Computed values

At the DFT-r2SCAN level, CsIO₆Pt (P312, #149) shows a compression modulus of 59 GPa.
At the DFT-PBEsol level, Hg₃Se₂Te₂Zn (R3m, #160) (lattice fixed to that of Cd₃ZnSe₂Te₂) shows an average distance from each atom to its closest neighbor of 2.635 Å and an average distance from the Hg site to its 4 nearest neighbors of 2.695 Å.
According to r2SCAN+D3(BJ), AuClS₂ (C222₁, #20) (remark: doubtful: two programs disagree under rev-vdW-DF2) has a direction-averaged hole mass m_h (harmonic mean) of 0.777 m_e.
According to DFT-PBEsol, FeHf₃Ir₂ (P4/mmm, #123) has a theoretical band gap of 0.00 eV.
According to PBEsol+SOC, AlGeMn₂ (P4/mmm, #123) has a net magnetization of 0.63 μB per atom.
According to DFT-HSE06, Hg₃Se₄Te₂Zn₃ (Cm, #8) (biaxial ε_∥ = +1.6%, (100) plane) has a theoretical band gap of 0.67 eV.
According to DFT-PBEsol, AgAlMg₂Se₄ (I4̄2m, #121) (remark: without LO-TO splitting) has a highest phonon wavenumber at q = 0 (without LO–TO splitting) of 350 cm^-1.
According to DFT-PBEsol, Fe₂N₃NaSr₂ (C2/c, #15) (-4.5% [100] uniaxial strain) has a largest local magnetic moment (spin contribution) of 1.861 Bohr magnetons, a strain energy of 5.554 meV atom⁻¹ and a uniaxial tensile stress (negative in compression) of -2.414 GPa.
At the PET-OMat-S (machine-learned potential) level, Na₃O₄Pu (Fmmm, #69) (biaxial ε_∥ = +2.4%, (001) plane) shows a minimum optical phonon frequency ω_min at the Γ point (imaginary modes negative) of 22.70 cm^-1.
At the DFT-PBEsol level, CoPd₂Pt (I4̄m2, #119) (lattice fixed to that of CoPtNi₂) shows a density of states N(E) averaged over approximately E_F ± 0.2 eV of 1.014 states/eV per atom, a mean magnitude of the group velocity on the Fermi surface of 3.637 10⁵ m/s, an electron spin polarization in an energy window around E_F of -16.58 % and a largest local magnetic moment (spin contribution) of 1.767 Bohr magnetons.
At the PBE0 level, KNbO₄Rb₂ (I4̄2m, #121) shows an atomic volume of 23.7 Å^3/atom.
According to DFT-r2SCAN, BaOSe₂Si (P2₁2₁2₁, #19) (lattice fixed to that of SrSiOSe₂) has a Voigt–Reuss–Hill shear modulus of 21.89 GPa, a modulus of elasticity (Hill average) of 57.03 GPa, a Poisson's ratio (Voigt–Reuss–Hill average) of 0.302, a longitudinal wave velocity of the polycrystalline aggregate of 4.033 km/s and a shear sound speed (polycrystalline) of 2.146 km/s.
According to PBEsol+DMFT, BiFeNbO₆Sr (R3, #146) (-2.25% (0001) biaxial strain, out-of-plane dimension fixed) has a largest screened d-shell local moment in the paramagnetic phase of 3.801 Bohr magnetons and a largest unscreened (instantaneous) d-shell local moment of 3.832 Bohr magnetons.
At the DFT-HSE06 level, AuFe₄Nb₅ (P4/mmm, #123) (remark: doubtful: it includes the strain energy of another functional's geometry) shows a formation energy of 0.19 eV atom⁻¹.
At the DFT-r2SCAN level, IrN2 (Pnnm) shows a theoretical density of 13.20 g/cc, an average distance from each atom to its closest neighbor of 1.610 Å, a length of lattice vector a of 4.069 Å, a b-axis lattice constant of 4.910 Å, a c of 2.774 Å and an average distance from the Ir site to its 6 nearest neighbors of 2.091 Å.
According to DFT-r2SCAN, CsEuTe₂ (P6₃/mmc, #194) (-2.4% [0001] uniaxial strain) has a net magnetization of 1.50 μB per atom.
At the DFT-PBEsol level, NbO₁₀Ta₃ (Cm, #8) (remark: doubtful) shows a CBM effective mass of 0.42 m_e.
According to SCAN+rVV10, Cu₂O₆PbSr₃ (P1̄, #2) (P1̄ atomic arrangement with 44% mixed pairs) (remark: doubtful: it includes the strain energy of another functional's geometry) has a formation energy of -2.06 eV atom⁻¹.
According to optPBE-vdW, Al₄Rh₃Ru (P4/mmm, #123) has a theoretical band gap of 0.00 eV.
At the MACE-MPA-0 (machine-learned potential) level, Co₈Pt (I4/mmm, #139) (remark: without LO-TO splitting) shows a highest phonon wavenumber at q = 0 (without LO–TO splitting) of 240 cm^-1.
According to BEEF-vdW, Ag₁₂BiSbSn₂ (I4/mmm, #139) (remark: doubtful: it includes the strain energy of another functional's geometry) has a formation energy of 0.05 eV atom⁻¹.
According to SCAN0, Mg₂SSe₃Sn₂ (P3m1, #156) (lattice fixed to that of Pb₂Mg₂SSe₃) has a theoretical band gap of 2.15 eV.
According to PET-OMat-S+D3(BJ) (machine-learned potential), C₅H₅NO₃S (P2₁/c, #14) (under an applied pressure of 4 GPa) (remark: without LO-TO splitting) has a highest phonon wavenumber at q = 0 (without LO–TO splitting) of 3250 cm^-1.
Experiment gives Kr (solid, Fm-3m) a band gap of 11.6 eV (single crystal). At the DD-RSH-CAM level, Kr (Im3̄m, #229) shows a theoretical minimum direct band gap of 12.57 eV.
At the N12 level, Sc2VNiO6 (P21/c) (remark: doubtful: it includes the strain energy of another functional's geometry) shows a formation energy of -2.50 eV atom⁻¹.
According to DFT-HSE06, N₂OTi₂ (P3̄m1, #164) has a CBM effective mass of 0.61 m_e.
At the rMS-RPBEl level, Ag₇Al₂AuSb (Cm, #8) shows a density of states N(E) averaged over approximately E_F ± 0.4 eV of 0.290 states/eV per atom.
At the SevenNet-l3i5 (machine-learned potential) level, Ir₂TaV (I4mm, #107) shows an atomic volume of 15.1 Å^3/atom.
According to DFT-r2SCAN, H₂Li₂OS (P1, #1) (P1 atomic arrangement with 58% mixed pairs) has a formation energy of -1.23 eV atom⁻¹.
According to DFT-PBEsol, Ru₂Sn₂Sr (I4/mmm, #139) has a compression modulus of 88 GPa.
At the DFT-PBEsol level, tetragonal perovskite O₃SrZr (under an applied pressure of 3 GPa) shows a CBM effective mass of 0.69 m_e.
According to rev-vdW-DF2, BiLiS (P2₁/m, #11) (remark: without LO-TO splitting) has a highest phonon wavenumber at q = 0 (without LO–TO splitting) of 359 cm^-1.